DFT results

1. NiCo2Pt in P4/mmm: r²SCAN+rVV10 formation energy -0.1 eV/atom
2. monoclinic Au2HgSiS2Se2 in C2, No. 5: SCAN calculated smallest direct gap 1.850 eV
3. monoclinic Sr2Ta2O7 in C2/m, No. 12: DFT (PBEsol) static dielectric constant 10
4. tetragonal Sr3BeN2O in P4/mmm, No. 123: MACE-MPA-0 (machine-learned potential) formation energy -1.4 eV/atom
5. orthorhombic Ru2PdPtO8 in Immm, No. 71: DFT (PBEsol) volume 11 Å³/atom
6. monoclinic NbWS4 in C2/m, No. 12: r²SCAN+rVV10 mean distance from the S site to its 3 nearest neighbours 2.446 Å
7. hexagonal Au2Sn3In in P-6m2, No. 187: DFT (PBEsol) volume 24 Å³/atom
8. monoclinic Sc6As2PSb3 in C2/m, No. 12: DFT (PBEsol) elastic Debye temperature 352.0 K
9. tetragonal CoPt2Ni2 in I4mm, No. 107: SevenNet-l3i5 (machine-learned potential) (remark: without LO-TO splitting) highest zone-center phonon frequency 253 cm-1
10. Sn3S5Te in P31m: DFT-LDA mean electron effective mass 0.31 m_e
11. tetragonal CaCuTeF in P4/nmm, No. 129: vdW-DF3-opt2 volume 19 Å³/atom
12. monoclinic ZrV2S2Se4 in C2, No. 5: r²SCAN+rVV10 net magnetic moment 0.2 μB/atom